Computed values

## CH2(a) → CH(a) + H(a) on the Ni(111) facet
rev-vdW-DF2 results
remark: this method missed its lab check
intrinsic activation energy of the surface step, from the adsorbed reactant: 0.29 eV

## SrTiO3–CaHfO3 perovskite superlattice with (111) orientation, 2 and 2 cation planes in turn, stress-free, space group R3
r2SCAN+rVV10 results
remark: not checked against measurements
mean strontium–ligand distance: 2.708 angstrom
shortest Sr–X bond (X = any bonded atom): 2.512 angstrom
ECN of Sr: 9.9
maximum displacement of strontium atoms from their ideal sites: 0.10 angstrom
mean calcium–ligand distance: 2.407 angstrom
shortest Ca–X bond (X = any bonded atom): 2.315 angstrom

## aqueous-phase ligand exchange [Ni(H2O)6]²⁺ + C2H3N4⁻ → [Ni(C2H4N4)(OH)(H2O)4]⁺ + H2O, ligand, in any protonation state: 3-amino-1,2,4-triazole
ωB97M-V/SMD//B3LYP-D4 with no outer waters results
remark: this method missed its lab check; the method's mean absolute error on like measurements is 8.1 log units
base-10 logarithm of the binding constant K at 25 °C: 9.9
ΔG°_rxn(25 °C): -56.7 kJ/mol

## one Ir atom on free-standing monolayer 1H-MoS2 with one S vacancy in the upper face, at 2% biaxial tension
RPBE on r2SCAN+rVV10 geometries results
remark: not checked against measurements; from below, a trap on the path costs more to leave
Eb(top→bottom) through the sheet, referenced to the landing site: 3.38 eV
penetration barrier from below, relative to the landing site: 1.36 eV

## V_S–Cl_S vacancy–substitution complex, coplanar, in isolated monolayer 2H-MoS2
r2SCAN+rVV10 results
remark: not checked against measurements
binding energy (neutral defects, energy cost of separating the pair): 0.55 eV

## gaseous Bi(NH2)2, name: diamidobismuth
ωB97M-V//ωB97X-D3(BJ) results
Bi 6p weight in the hole orbital created by vertical ionization: 80 %
N 2p weight in the hole orbital created by vertical ionization: 15 %
RMS radius of the orbital vacated by vertical ionization: 1.9 angstrom

## free pair of neutral neon and ruthenium atoms, lowest electronic state found, relative to the separate atoms
scalar-relativistic PBE0 results
remark: not checked against measurements
pair interaction energy at an interatomic distance of 1.1 Å: 44.52 eV
pair interaction energy at an interatomic distance of 1.2 Å: 28.82 eV
pair interaction energy at an interatomic distance of 1.3 Å: 18.78 eV
pair interaction energy at an interatomic distance of 1.4 Å: 12.41 eV
pair interaction energy at an interatomic distance of 1.5 Å: 8.148 eV
pair interaction energy at an interatomic distance of 1.6 Å: 5.501 eV

## wurtzite ZnO containing 50 at.% magnesium relative to total cations, (0001) film at +1% biaxial strain, one quasi-random Zn24Mg24O48 cell
r2SCAN+rVV10 results
cell volume per cation: 23.61 Å^3
c/a axial ratio: 1.546
mean wurtzite u value: 0.3915
mean of the two in-plane normal stresses (positive in tension): 1.9 GPa

## splitting of surface-bound HCOOH into surface-bound CHOH and O on the ruthenium (0001) surface already carrying 1.3 ethylcyclopentadienyl ligands per square nanometer, 1.59 nm² cell
harmonic transition-state theory on r2SCAN+rVV10//rev-vdW-DF2 results
remark: the same calculation in rev-vdW-DF2 missed its lab check on clean surfaces' barriers; any barrier to entering the layer is left out
log10 of the reactive sticking coefficient at 300 °C, neglecting site blocking by the layer: -1.4

## acetylacetone (enol) adsorbed on bare monoclinic ZrO2(-111), coverage 0.75 per nm², reacted: split into C5H7O2 (on Zr) and H (on O), 1 O-H bond opened
r2SCAN+rVV10 results
remark: other products may be lower
ΔE_ads, reactive, from the gas phase (exothermic < 0): -2.66 eV

## one Cu atom on a free-standing octahedral (1T) SnS2 monolayer missing one S atom from its upper face
RPBE on r2SCAN+rVV10 geometries results
remark: not checked against measurements
Eb(top→bottom) through the sheet, referenced to the landing site: 1.41 eV
penetration barrier from below, relative to the landing site: 1.99 eV

## Te-doped polar orthorhombic Hf0.5Zr0.5O2 (Pca2₁) with Te on 12.5% of cation sites, stress-free, one quasi-random Hf14Zr14Te4O64 cell, uniform polarization reversal with oxygen crossing the cation planes, through Pbcm
r2SCAN+rVV10 results
remark: this method missed its lab check; real films switch at far lower fields
ideal coercive field from the steepest point of the switching energy profile, forward: 17.5 MV/cm
theoretical intrinsic coercivity from the steepest slope of the polarization-reversal path, backward: 18.7 MV/cm

## clean RuAl(110), surface Al atom (bonded to 6 Ru and 4 Al, and to Zr of the adsorbate; level with the adsorbate-free surface's top heavy atom) beside intact adsorbed Zr(NMe2)4, coverage 1.00 per nm²
RPBE ΔSCF on r2SCAN+rVV10 geometries results
remark: its lab check passed, but had no case like this; its calibration, in a metal, may not carry over
Al 2p3/2 core-level binding energy (CLBE, Fermi-level reference, aligned to one measured peak): 71.91 eV

## O vacancy near the interface of the (001) face of monoclinic HfO2 on amorphous SiO2, 0.2 Å into the monoclinic HfO2 from interface 1
HSE06 hybrid DFT results
remark: one site in one model; the defect moves or rebonds away from this site; this method missed its lab check
Fermi level above the monoclinic HfO2 VBM at which charge states +2 and 0 have equal formation energy: 4.54 eV

## Ca-doped monoclinic HfO2 (P21/c) with Ca on 3.12% of cation sites and charge-compensating vacancies on 1.56% of O sites, clamped to the polar phase's (001) plane at -1% biaxial strain, in its own lowest orientation, one quasi-random Hf31CaO63 cell
r2SCAN+rVV10 results
effective coordination number (ECN) of Ca: 5.8
mean Ca bond length: 2.254 angstrom
effective coordination number (ECN) of Hf: 6.6
mean Hf bond length: 2.113 angstrom
effective coordination number (ECN) of O: 3.4
mean O bond length: 2.116 angstrom

## (CH3)3CN(a) → CH3C(CH2)(CH3)N(a) + H(a) on the W(110) facet
r2SCAN+rVV10//rev-vdW-DF2 results
remark: the same calculation in rev-vdW-DF2 missed its lab check
intrinsic activation energy of the surface step, from the adsorbed reactant: 0.87 eV

## gas-phase ligand exchange Ir(acac)(cod) + AlH3 → IrH(cod) + AlH2(acac), acac: acetylacetonate, cod: 1,5-cyclooctadiene
r2SCAN-D4//ωB97X-D3(BJ) results
remark: not checked against measurements
relative enthalpy ΔH of the singlet TS in step 2 of 2 at 298 K (separated reactants as zero): -175.8 kJ/mol

## bare TiSi2(001) in the C54 phase, reaction C4H10O3P* → C4H9* + HO3P* at a full inhibitor layer of butylphosphonic acid (bound by BuPO3H2 → PC4H10O3* + H*; 3.8 per nm²), 1.57 nm² cell
r2SCAN+rVV10 results
remark: this method missed its lab check on layers' densities and losses; the slab has a lower form
activation energy: 3.03 eV

## YIrGe2 in Immm, r2SCAN structure, axes a < b < c
HSE06 hybrid DFT results
areal ballistic conductance for transport normal to the (111) plane: 0.391 ×10¹⁵ S/m²

## SiC in P63mc, Ti on Si's site at the quadruple Shockley stacking fault (4,4) on (0001), 4H polytype, Zhdanov numbers counted towards the Si face, charge 0
HSE06 on r2SCAN geometries (VASP) results
remark: not checked against measurements
E_seg (site nearest the SF plane vs. bulk k site, negative = bound): 0.088 eV
segregation energy E_seg from the bulk cubic (k) site to the most favourable site near the fault (negative for binding): 0.008 eV

## process e⁻ + RhCl(PF3)2 → RhCl(PF3) + PF3⁻ (dissociative attachment, gas phase)
ωB97M-V//ωB97X-D3(BJ) results
remark: not checked against measurements; a ground state's spin is unsure
thermochemical threshold at 0 K: 2.20 eV

## gas-phase dissociative ionization e⁻ + WCl5(OMe2) → WCl4(OMe2) + Cl⁺ + 2 e⁻
ωB97M-V//ωB97X-D3(BJ) results
remark: not checked against measurements
thermochemical threshold at 0 K: 15.60 eV

## amorphous InGaZnO4, O atom (bonded to 1 In, 1 Ga and 2 Zn; 3.94 Å from the defect) at an O vacancy (charge 0; the missing O was bonded to 1 In, 1 Ga and 2 Zn; nearest metals Ga at 1.7 Å, Zn at 1.8 Å, Zn at 2.3 Å, In at 2.4 Å and Zn at 3.2 Å)
LAK on r2SCAN geometries results
remark: such values missed their lab check; a learned potential made the glass; the sign means little, as η is near 1
C_Q (e²qQ/h) of ¹⁷O: -3.34 MHz

## second transition state in the aqueous cleavage of the Ge-O bond of GeCl(OH)2-OGeH3 (a cluster model of GeO2) by H2O2 (keeping its O-O bond), 3 further explicit waters, etchant at 1 mol/L, associative path; at this point: H transfer
ωB97M-V/SMD//B3LYP-D4 results
WBI of the Ge–O bond to the leaving group: 0.51
net atomic charge of the germanium centre from intrinsic atomic orbitals: 1.59 e
intrinsic atomic orbital (IAO) charge of the departing oxygen: -0.82 e